First-principles data

| formula | symmetry | system | method | remark | defect formation energy [eV] |
|---|---|---|---|---|---|
| monoclinic Ga$_{2}$NP | Cm | neutral gallium-on-phosphorus antisite defect (site 2 of 2), 32-atom supercell, elemental reference states | SCAN+rVV10 | doubtful: it includes the strain energy of another functional's geometry | 2.3 |
| RhIn2S4 | Imma | neutral In vacancy (4-fold site), 28-atom cell, from the pure elements | PBEsol | - | 0.9 |